First-principles data

When HfTiMn2Cu8Ga4 (I4/mmm) is calculated with PBEsol+DMFT, the largest lasting moment of a d shell in the paramagnet is 3.566 μB and the largest instantaneous moment of a d shell is 3.699 μB.
When substitutional Te on the P site (Te_P) (site 2 of 2) in As₂Ga₃P (P3m1, #156) (with 25% tellurium) is calculated with PBEsol (remark: doubtful), the net spin moment of the cell is 0.217 μB and the largest spin moment on one atom is 0.036 μB.
We ran r²SCAN on Ba₃Sn₂Zn₂ (C2/m, #12) and found that its density of states within about 0.4 eV of the Fermi level is 0.560 states/eV per atom.
We ran TASK on Gd2Si2O7 (C2/m) and found that its calculated widest gap near the Fermi level is 6.151 eV and its calculated gap between filled and empty levels is 6.151 eV.
We ran HSE06 on Bi substituting for Ge in Cu7Ge (Fm-3m) (1 in 4) (remark: doubtful) and found that its density of states within about 0.4 eV of the Fermi level is 0.233 states/eV per atom.
When Pd6Ag2B (Fm-3m) is calculated with HSE12s, the density of states within about 0.2 eV of the Fermi level is 0.214 states/eV per atom.
When a neutral Ba vacancy in BaCuSn (P63/mmc) (24-atom cell, from the pure elements) is calculated with PET-MAD-S 1.6 (machine-learned potential), the formation energy is 3.65 eV.
When Ca8AuBi5 (I-4) is calculated with optB86b-vdW, the calculated widest gap near the Fermi level is 0.565 eV and the calculated gap between filled and empty levels is 0.565 eV.
We ran r²SCAN on AlBIn₂Sb₄ (Amm2, #38) and found that its volume is 29.1 Å³ per atom.
We ran HSE12 on substitutional Sb on the Si site (Sb_Si) in Si₂Ta₂Ti (P4/mbm, #127) (1 out of 12) and found that its density of states within about 0.4 eV of the Fermi level is 0.283 states/eV per atom.
When the (100) B₂GaP₃ surface (Imm2, #44) (slab thickness = 8.4 Å) is calculated with HISS, the electron affinity is 4.50 eV.
When OS₂Sc₂ (P4/nmm, #129) is calculated with rev-vdW-DF2, the density of states within about 0.4 eV of the Fermi level is 0.208 states/eV per atom.